Cd3ZnSe4 in R3m by BLYP -> computed minimum direct band gap 0.549 eV
CuCsC2 in P42/mmc, tetragonal, +1.5% uniaxial strain along [110], other dimensions held by DFT-r2SCAN -> computed minimum direct band gap 1.863 eV
Ga3AlPAs3 in Pmm2, -3% biaxial strain in the (001) plane by optB86b-vdW -> computed minimum direct band gap 0.943 eV
CaZrO3 in R-3c by DFT-HSE06 -> computed minimum direct band gap 5.527 eV